Calculated properties

Al$_{2}$Pt$_{3}$Ca (space group P6/mmm) was studied in DFT-PBEsol, where its G$_{H}$ equals 78.11 GPa, its Hill-averaged Young's modulus equals 199.3 GPa, its elastic stiffness c11 equals 249.5 GPa, its elastic stiffness c12 equals 71.87 GPa, its elastic stiffness c13 equals 105.4 GPa and its elastic stiffness c33 equals 276.4 GPa. Within EAM (force field), the (10-11) facet of AgAu (space group P-3m1) (9.6 Å film) is found to have a specific surface energy of 1.01 J m-2. A Zn substitutional on Cu (site 3 of 3) in CuCo$_{3}$ (space group P3m1) (16.7% Zn) was studied in BEEF-vdW, where its D(E) averaged from about 0.4 eV below to about 0.4 eV above E$_{F}$ equals 0.876 states/eV per atom, its spin polarization ratio near the Fermi energy equals -61.80 %, its M$_{tot}$ per cell equals 28.62 μ_B and its largest local magnetic moment (spin contribution) equals 1.648 μ_B. The (0001) facet of Co$_{4}$Fe (space group R-3m) (8.0 Å film) was studied in DFT-r2SCAN, where its magnetization M equals 2.08 μB/atom. A Bi substitutional on Ge (site 3 of 6) in Ge$_{6}$Si$_{3}$C (space group Cm) (1 in 18) was studied in DFT-HSE06, where its substitution energy E$_{sub}$ equals 1.96 eV. Within rMS-RPBEl, neutral antisite Sb on the Sc sublattice (11-fold site) in IrSc$_{6}$Sb$_{2}$ (space group P31m) (27-atom cell, from the pure elements) (remark: doubtful: it includes the strain energy of another functional's geometry) is found to have a formation energy E$_{f}$ of 0.73 eV. Within DFT-r2SCAN, InGaPAs (space group P2221) is found to have a bulk modulus K of 70 GPa. Within DFT-PBEsol, a neutral Si vacancy (7-fold site) in GaY$_{3}$Si$_{3}$ (space group Imm2) (35-atom cell) is found to have a D(E) averaged from about 0.4 eV below to about 0.4 eV above E$_{F}$ of 0.554 states/eV per atom.